Simulation summary

At the r2SCAN level, an O atom (bonded to 1 In and 2 Ga; 3.75 Å from the defect) at an O vacancy (charge +2; the missing O was bonded to 2 In, 1 Ga and 1 Zn; nearest metals Ga at 2.0 Å, Zn at 2.0 Å, In at 2.2 Å, In at 2.7 Å and In at 2.8 Å) in low-density a-InGaZnO4 (ρ = 5.53 g/cm³) (remark: such values missed their lab check; a learned potential made the glass) shows a ¹⁷O quadrupole coupling constant (C_Q) of 4.52 MHz and an EFG asymmetry parameter η of 0.69.